Computed values

compound & symmetry & case & theory & remark & emission bandwidth at 0 K for electron capture by a center of charge +2 [eV] \\
\hline
monoclinic zirconia & #14 & Tc_Zr, total magnetic moment 1 μB for q = +2 and 2 μB for q = +1 & DD-r²SCAN & such values missed their lab check & 0.55 \\